We ran r2SCAN+rVV10 shifted to the HSE06 gap on calcium mercury aluminum bromide (CaHgAl2Br8) [R-3] and found that its lowest photon energy with direct absorption coefficient α_dir ≥ 1 μm⁻¹ is 3.91 eV, its calculated absorption onset relative to the band gap is 0.15 eV, its lowest photon energy with direct absorption coefficient α_dir ≥ 10 μm⁻¹ is 5.09 eV, its absorption coefficient at 589 nm from direct transitions is 0.00 per μm and its ideal solar cell efficiency for a 0.5 μm thick absorber with direct absorption only is 0.1 %.
When (NO2)BF4 [P21/c] is calculated with r2SCAN+rVV10 shifted to the HSE06 gap, the lowest photon energy with direct absorption coefficient α_dir ≥ 1 μm⁻¹ is 5.95 eV, the calculated absorption onset relative to the band gap is 0.01 eV, the lowest photon energy with direct absorption coefficient α_dir ≥ 10 μm⁻¹ is 6.10 eV, the absorption coefficient at 589 nm from direct transitions is 0.00 per μm and the ideal solar cell efficiency for a 0.5 μm thick absorber with direct absorption only is 0.0 %.
When lithium thallium iron chloride (LiTlFe2Cl8) [C2/m] is calculated with r2SCAN+U+rVV10 shifted to the HSE06 gap, the lowest photon energy with direct absorption coefficient α_dir ≥ 1 μm⁻¹ is 3.31 eV, the calculated absorption onset relative to the band gap is 0.07 eV, the lowest photon energy with direct absorption coefficient α_dir ≥ 10 μm⁻¹ is 3.47 eV, the absorption coefficient at 589 nm from direct transitions is 0.00 per μm and the ideal solar cell efficiency for a 0.5 μm thick absorber with direct absorption only is 2.2 %.
We ran r2SCAN shifted to the HSE06 gap on RbLi2(IO3)3 [P21/c] and found that its lowest photon energy with direct absorption coefficient α_dir ≥ 1 μm⁻¹ is 5.33 eV, its calculated absorption onset relative to the band gap is 0.05 eV, its lowest photon energy with direct absorption coefficient α_dir ≥ 10 μm⁻¹ is 5.47 eV, its absorption coefficient at 589 nm from direct transitions is 0.00 per μm and its ideal solar cell efficiency for a 0.5 μm thick absorber with direct absorption only is 0.0 %.
We ran r2SCAN shifted to the HSE06 gap on BiGa2OF7 [Imm2] and found that its lowest photon energy with direct absorption coefficient α_dir ≥ 1 μm⁻¹ is 6.02 eV, its calculated absorption onset relative to the band gap is 0.02 eV, its lowest photon energy with direct absorption coefficient α_dir ≥ 10 μm⁻¹ is 6.13 eV, its absorption coefficient at 589 nm from direct transitions is 0.00 per μm and its ideal solar cell efficiency for a 0.5 μm thick absorber with direct absorption only is 0.0 %.
When lithium strontium gallium nitride (LiSrGaN2) [C2/m] is calculated with r2SCAN shifted to the HSE06 gap, the lowest photon energy with direct absorption coefficient α_dir ≥ 1 μm⁻¹ is 3.21 eV, the calculated absorption onset relative to the band gap is 0.04 eV, the lowest photon energy with direct absorption coefficient α_dir ≥ 10 μm⁻¹ is 3.93 eV, the absorption coefficient at 589 nm from direct transitions is 0.00 per μm and the ideal solar cell efficiency for a 0.5 μm thick absorber with direct absorption only is 2.7 %.
We ran r2SCAN shifted to the HSE06 gap + SOC on bismuth beryllium fluoride (BiBeF5) [C2/c] and found that its lowest photon energy with direct absorption coefficient α_dir ≥ 1 μm⁻¹ is 4.75 eV, its calculated absorption onset relative to the band gap is 0.00 eV, its lowest photon energy with direct absorption coefficient α_dir ≥ 10 μm⁻¹ is 4.79 eV, its absorption coefficient at 589 nm from direct transitions is 0.00 per μm and its ideal solar cell efficiency for a 0.5 μm thick absorber with direct absorption only is 0.0 %.
When NaSrPS4 [P21/m] is calculated with r2SCAN+rVV10 shifted to the HSE06 gap, the lowest photon energy with direct absorption coefficient α_dir ≥ 1 μm⁻¹ is 4.04 eV, the calculated absorption onset relative to the band gap is 0.59 eV, the lowest photon energy with direct absorption coefficient α_dir ≥ 10 μm⁻¹ is 4.63 eV, the absorption coefficient at 589 nm from direct transitions is 0.00 per μm and the ideal solar cell efficiency for a 0.5 μm thick absorber with direct absorption only is 0.1 %.
When C4H5N3S [P21/c] is calculated with r2SCAN+rVV10 shifted to the HSE06 gap, the lowest photon energy with direct absorption coefficient α_dir ≥ 1 μm⁻¹ is 3.54 eV, the calculated absorption onset relative to the band gap is 0.05 eV, the lowest photon energy with direct absorption coefficient α_dir ≥ 10 μm⁻¹ is 3.79 eV, the absorption coefficient at 589 nm from direct transitions is 0.00 per μm and the ideal solar cell efficiency for a 0.5 μm thick absorber with direct absorption only is 1.1 %.
When rubidium erbium niobium oxide (Rb3ErNb2O8) [P-3m1] is calculated with r2SCAN shifted to the HSE06 gap (remark: 4f levels left out), the lowest photon energy with direct absorption coefficient α_dir ≥ 1 μm⁻¹ is 6.07 eV, the calculated absorption onset relative to the band gap is 0.10 eV, the lowest photon energy with direct absorption coefficient α_dir ≥ 10 μm⁻¹ is 6.50 eV, the absorption coefficient at 589 nm from direct transitions is 0.00 per μm and the ideal solar cell efficiency for a 0.5 μm thick absorber with direct absorption only is 0.0 %.
We ran r2SCAN shifted to the HSE06 gap + SOC on Li6UO6 [R-3m] and found that its lowest photon energy with direct absorption coefficient α_dir ≥ 1 μm⁻¹ is 4.58 eV, its calculated absorption onset relative to the band gap is 0.89 eV, its lowest photon energy with direct absorption coefficient α_dir ≥ 10 μm⁻¹ is 5.58 eV, its absorption coefficient at 589 nm from direct transitions is 0.00 per μm and its ideal solar cell efficiency for a 0.5 μm thick absorber with direct absorption only is 0.1 %.
When yttrium zirconate [P21] is calculated with r2SCAN shifted to the HSE06 gap, the lowest photon energy with direct absorption coefficient α_dir ≥ 1 μm⁻¹ is 5.95 eV, the calculated absorption onset relative to the band gap is 0.15 eV, the lowest photon energy with direct absorption coefficient α_dir ≥ 10 μm⁻¹ is 6.29 eV, the absorption coefficient at 589 nm from direct transitions is 0.00 per μm and the ideal solar cell efficiency for a 0.5 μm thick absorber with direct absorption only is 0.0 %.